DFT results

* ScSbSeTe2, freestanding sheet, uniaxially strained by +1% along a shortest lattice vector, transverse dimensions unchanged: DFT (PBE) average nearest-neighbour interatomic distance 2.907 Å, height difference Δz between the highest and lowest atoms 6.859 Å, minimum distance from Sb to its nearest neighbors 2.964 Å, longest Sb bond length in the first coordination shell 3.077 Å
* Pd2CoNiSn2Si2 (space group Pm), keeping the Pd2CoNiGe2Si2 lattice: DFT (PBEsol) average nearest-neighbour interatomic distance 2.329 Å, ⟨d⟩ from the Sn site to its 8 NNs 2.575 Å
* Mg-Mn-Sn compound MgMn6Sn6 (space group P6/mmm), +2% biaxial (0001) strain at constant perpendicular cell length: DFT (PBEsol) average nearest-neighbour interatomic distance 2.731 Å, minimum distance from Mn to its nearest neighbors 2.701 Å, longest Mn bond length in the first coordination shell 2.813 Å
* aluminum diboride (space group P6/mmm), keeping the MgB2 lattice: DFT (PBE) average nearest-neighbour interatomic distance 2.017 Å, ⟨d⟩ from the Al site to its 12 NNs 2.500 Å
* BaCuP (barium copper phosphide) (space group P6_3/mmc), keeping the SrCuP lattice: DFT (PBE) average nearest-neighbour interatomic distance 2.659 Å, ⟨d⟩ from the Ba site to its 12 NNs 3.205 Å
* Fe3PtPd4Ni4 (space group Pmm2), +0.75% shear strain between [100] and [010]: DFT (PBE) average nearest-neighbour interatomic distance 2.581 Å, minimum distance from Pd to its nearest neighbors 2.632 Å, longest Pd bond length in the first coordination shell 2.786 Å
* FeB-type titanium monosilicide, shear strain of +1.2% between the [100] and [010] directions: DFT (PBE) average nearest-neighbour interatomic distance 2.485 Å, minimum distance from Si to its nearest neighbors 2.402 Å, longest Si bond length in the first coordination shell 2.768 Å
* GeS2, sheet, +1.5% uniaxial strain in its plane, at right angles to a shortest lattice vector: DFT (PBEsol) average nearest-neighbour interatomic distance 2.246 Å, height difference Δz between the highest and lowest atoms 2.837 Å, minimum distance from S to its nearest neighbors 2.243 Å, longest S bond length in the first coordination shell 2.253 Å, in-plane strain perpendicular to the loading direction 0.071 %
* HfSi2O6 (space group C222), +3% shear strain between [001] and [100]: DFT (PBE) average nearest-neighbour interatomic distance 1.664 Å, minimum distance from Hf to its nearest neighbors 1.939 Å, longest Hf bond length in the first coordination shell 1.946 Å
* Hf2ZrS6 (hafnium zirconium sulfide), freestanding sheet, biaxial strain ε_∥ = -1%: DFT (PBEsol) average nearest-neighbour interatomic distance 2.521 Å, height difference Δz between the highest and lowest atoms 2.933 Å, minimum distance from Zr to its nearest neighbors 2.539 Å, longest Zr bond length in the first coordination shell 2.544 Å
* skutterudite cobalt triarsenide, shear strain of +1.5% between the [001] and [110] directions: DFT (r2SCAN) average nearest-neighbour interatomic distance 2.324 Å, minimum distance from As to its nearest neighbors 2.320 Å, longest As bond length in the first coordination shell 2.597 Å
* Sc2AlN3 (scandium aluminum nitride) (space group P-3m1), under uniaxial strain of +3% in the [1-100] direction, other dimensions fixed: DFT (PBEsol) average nearest-neighbour interatomic distance 2.164 Å, minimum distance from Sc to its nearest neighbors 2.219 Å, longest Sc bond length in the first coordination shell 2.242 Å
* Hf-Nb-Ga compound HfNbGa4 (space group Pmmm), keeping the HfVGa4 lattice: DFT (PBE) average nearest-neighbour interatomic distance 2.625 Å, ⟨d⟩ from the Nb site to its 14 NNs 2.935 Å
* Sn2Cd2Se3Te (space group Pmmm), on the lattice of Sn2Ge2Se3Te: DFT (PBE) average nearest-neighbour interatomic distance 2.937 Å, ⟨d⟩ from the Cd site to its 6 NNs 2.987 Å
* bismuth-IV (space group Cmce), shear strain of +5.4% between the [010] and [100] directions: DFT (PBE) average nearest-neighbour interatomic distance 3.309 Å, minimum distance from Bi to its nearest neighbors 3.298 Å, longest Bi bond length in the first coordination shell 3.917 Å
* Rb2TaNbO6 (space group Pm), on the lattice of K2TaNbO6: DFT (PBEsol) average nearest-neighbour interatomic distance 2.113 Å, ⟨d⟩ from the Rb site to its 12 NNs 2.824 Å